Ni2AlGe3 (nickel aluminum germanide) [#20] | r²SCAN | mass density: 7.00 g cm⁻³ | formation energy ΔEcp relative to the most competing phases: 53 meV per atom | cohesive energy (E_coh): 4.35 eV per atom | total density of states (TDOS) at EF: 0.22 per eV per atom
ordered CdTe0.75S0.25 [#115] | r2SCAN+rVV10 | bulk modulus K: 47 GPa
VB2O4 [#14] | r2SCAN+U+rVV10 | magnetic moment: 0.0 μB/atom
TlSb3S5 [#14] | r2SCAN+rVV10 | magnetic moment: 0.0 μB/atom
Sc2O2S [P63/mmc] | r2SCAN+rVV10 | mass density: 3.81 g cm⁻³ | formation energy ΔEcp relative to the most competing phases: -46 meV per atom | cohesive energy (E_coh): 6.83 eV per atom
Ag2FeGeS4 [#31] | r²SCAN | volume per atom: 21 Å³/atom
ordered CuIn0.5Ga0.5Te2 [#121] | r²SCAN | mass density: 5.93 g cm⁻³ | formation energy ΔEcp relative to the most competing phases: 5 meV per atom | cohesive energy (E_coh): 3.11 eV per atom
B2 CoGa | GGA-PBEsol | bulk modulus K: 202 GPa
RbScO2 (rubidium scandium oxide) [#166] | an optimally tuned hybrid with spin-orbit coupling | calculated bandgap: 5.8 eV
intermetallic Zr2Ni2In [#127] | r²SCAN | root-mean-square Fermi speed ⟨v_F²⟩^(1/2): 3.71 10⁵ m/s | Drude plasma frequency for E ∥ a: 2.37 eV | b-axis plasma frequency: 2.37 eV | plasma frequency along the c axis: 4.98 eV
ThSbSe [P4/nmm] | r2SCAN+rVV10 (remark: with spin-orbit coupling) | formation energy ΔEcp relative to the most competing phases: 32 meV per atom
Fe6Co [R-3m], (10-10) surface | r²SCAN | work function Φ: 4.1 eV
Cu2BeGeSe4 [#82] | HSE | volume per atom: 20 Å³/atom
langasite-type La3Ga5SnO14, (11-21) surface plane | r²SCAN | surface energy per unit area: 1.1 J m⁻²
intermetallic MoCuZn2 [#123], spin-orbit: if heavy | linear response in r2SCAN | electron-phonon mass enhancement parameter λ at the r2SCAN level, after any spin-orbit coupling correction: 0.17
CaAl2O4 (calcium aluminum oxide) [#63] | DD-r2SCANH | difference between the lowest direct and fundamental band gaps (E_dir − Eg) in DD-r2SCANH: 0.00 eV